DFT results

r2SCAN meta-GGA run on L12 YIn3(221) slab finished: E_surf = 0.8 J/m^2
r2SCAN meta-GGA run on Ba2Sn3O8 (C2/m), (110) surface finished: E_surf = 0.9 J/m^2
r2SCAN meta-GGA run on Na2WO4 (Fd-3m), (310) surface finished: E_surf = 0.6 J/m^2
r2SCAN+rVV10 run on Bi2OF4 (C2/c), (310) surface finished: E_surf = 0.6 J/m^2